Computed values

Task: estimate the revPBE0 result for ordered ZnS0.25Se0.25Te0.5 (I-42m).
Answer: K0 54 GPa

Q: What does PBEsol give for Y6InSnC2 (Fm-3m)?
A: The K0 is 87 GPa.

Q: What does PBEsol give for Hg3Zn3Se4Te2 (Cm)?
A: The K0 is 52 GPa.

Q: What does EAM (force field) give for AgAuTiMg (F-43m)?
A: The K0 is 113 GPa.